Computed values

gallium mononitride, Ti_i center, at the global minimum of its migration energy profile
functional: HSE06
remark: not checked against measurements
defect relaxation volume in charge state +2 at E_F = E_VBM: 14.4 Å^3
relaxation volume in charge state +2 with the Fermi level at the conduction band minimum: 26.6 Å^3

bare W(110) surface, (cyclopentadienyl)tris(dimethylamido)hafnium adsorbed on a full inhibitor layer of butanethiol (bound by BuSH → C4H9* + S* + ½ H2; 2.7 per nm²), less one molecule per cell,, 1.48 nm² surface unit cell
functional: r2SCAN+rVV10
remark: not checked against measurements
E_ads of the molecule (negative = bound): -1.31 eV

gas-phase dissociative electron attachment e⁻ + InMe2(dmae) → InMe2⁻ + dmae, dmae: 2-dimethylaminoethoxo
functional: B2GP-PLYP-D3(BJ)//ωB97X-D3(BJ)
remark: not checked against measurements
thermodynamic threshold (T = 0 K): 2.99 eV

B2 AgMg in Pm-3m
functional: r²SCAN
remark: not checked against measurements
square of the Drude plasma energy, (ħω_p)²: 74.4 eV²

splitting of chemisorbed SiH2F into adsorbed SiH2 and a fluorine adatom on Si-terminated TaSi2(10-12)
functional: r2SCAN+rVV10//rev-vdW-DF2
remark: the same calculation in rev-vdW-DF2 missed its lab check; the surface itself rearranges
activation barrier relative to the adsorbed reactant: 0.35 eV

a-Ta2O5 slab with 4.7 surface OH per nm², reaction O-[C5H13O2Si]* + HfCl4 → O-HfCl3* + [C5H13O2Si]Cl at a full inhibitor layer of trimethoxy(propyl)silane (bound by Si(nPr)(OMe)3 + H* → SiC5H13O2* + CH4O; 1.6 per nm²), 1.27 nm² surface unit cell
functional: HSE06-D3(BJ)//r2SCAN+rVV10
remark: not checked against measurements; one patch of a glass that a learned potential made; the slab has a lower form
E_TS relative to the separated reactants: 0.32 eV
activation energy from the adsorbed state: 1.96 eV
reaction energy with the products still adsorbed, referenced to the separated reactants: -0.87 eV
reaction energy to the fully separated products, referenced to the separated reactants: 0.40 eV

α-Al2O3 with a fluorinated (0001) facet carrying bridging fluorine at an areal density of 15.3 nm⁻², O atom (bonded to F and 2 Al of the surface) of reacted atomic O (turned into FO (with F from the slab, on Al)), coverage 0.73 × 10¹⁴ cm⁻²
functional: PBEsol ΔSCF on r2SCAN+rVV10 geometries
remark: not checked against measurements; other products may be lower; less sure, as electrons probably drifted into a level that the hole pulls down
O 1s XPS peak shift in binding energy, referenced to O with 2 bonded H neighbours in H2O vapour: 0.49 eV

pair of neutral Ne and Zn atoms in vacuum, lowest state found, head-on (180° c.m. scattering), c.m. energies
functional: scalar-relativistic LDA
remark: not checked against measurements
minimum interatomic separation R_min in a collision at 1 eV: 1.893 angstrom
minimum interatomic separation R_min in a collision at 3 eV: 1.601 angstrom
minimum interatomic separation R_min in a collision at 10 eV: 1.316 angstrom
minimum interatomic separation R_min in a collision at 30 eV: 1.087 angstrom
minimum interatomic separation R_min in a collision at 100 eV: 0.847 angstrom
minimum interatomic separation R_min in a collision at 300 eV: 0.621 angstrom

attack of HF(aq) that breaks the Si–N bond of Si(OH)3-NH2 (a cluster representing silicon nitride), 3 additional explicit H₂O, etchant at 1 mol L⁻¹, associative reaction path
functional: B3LYP-D4/C-PCM
remark: this method missed its lab check; ωB97M-V's Si-N barriers are far below those from measured etch rates
ΔG at 25 °C from the lower to the upper of the two points defining the ωB97M-V barrier: 14.3 kJ/mol

amorphous InGaZnO4 of low density (4.75 g/cm³), O atom (bonded to 1 In, 1 Ga and 2 Zn; to 1 In, 1 Ga and 1 Zn without the defect; 3.05 Å from the defect) at an O vacancy (charge +2; the missing O was bonded to 2 In and 1 Ga; nearest metals Ga at 2.0 Å, In at 2.4 Å, Zn at 2.8 Å, Ga at 2.8 Å and In at 2.8 Å)
functional: LAK on r2SCAN geometries
remark: such values missed their lab check; a learned potential made the glass; includes a lasting rearrangement of the glass
oxygen-17 quadrupolar coupling C_Q: -2.44 MHz

gaseous InH(OH2), name: aquahydridoindium
functional: binary-encounter-Bethe (BEB) theory on Hartree-Fock orbitals with an ωB97M-V threshold
remark: not checked against measurements
σ_max (total electron-impact ionization): 7.43 Å²
E(σ_max) for electron-impact ionization: 70 eV

H2O2 on the clean rutile TiO2(110) surface, non-dissociative adsorption, θ = 0.87 nm⁻²
functional: r2SCAN+rVV10
deformation energy of the surface: 0.26 eV
deformation energy of the adsorbate: 0.08 eV
interaction energy between the deformed adsorbate and the deformed surface: -1.58 eV
nonlocal correlation contribution to the adsorption energy (dispersion): -0.22 eV
ΔE_ZPE on adsorption: 0.06 eV
highest normal-mode wavenumber of the adsorbate in the harmonic approximation: 3732 cm-1

monoclinic (P21/c) ZrO2 with Ge on 9.38% of the cation sites, stress-free, one quasi-random Zr29Ge3O64 cell
functional: HSE06
remark: not checked against measurements
pseudocubic short-axis length: 5.116 angstrom
intermediate pseudocubic lattice constant: 5.123 angstrom
longest pseudocubic lattice parameter: 5.368 angstrom

amorphous indium gallium zinc oxide with an atomic ratio of In:Ga:Zn = 5:1:6, Zn atom (bonded to 4 O at 1.90 to 2.11 Å), no defects, quench #4
functional: HSE06 on r2SCAN geometries
remark: such values missed their lab check; a learned potential made the glass
nuclear quadrupole coupling constant C_Q of ⁶⁷Zn: 29.4 MHz

near-interface Ti_Zn plus H in an a-Al2O3/a-InGaZn4O7 stack, d_int = 2.3 Å (in a-InGaZn4O7, from interface #1)
functional: HSE06
remark: one site in one model; one charge is only metastable; the glass itself may hold the carrier; includes a wider rearrangement of the stack; this method missed its lab check
ε(+3/+2) − E_VBM, a-InGaZn4O7: 2.66 eV

2×1-reconstructed Si(100) with both atoms of each dimer terminated by one H apiece, reaction B2H6 → B2H5* + H* (opening one of the surface's Si-Si bonds), 1.18 nm² surface unit cell
functional: r2SCAN+rVV10
remark: not checked against measurements
reaction energy with the products still adsorbed, referenced to the separated reactants: 0.62 eV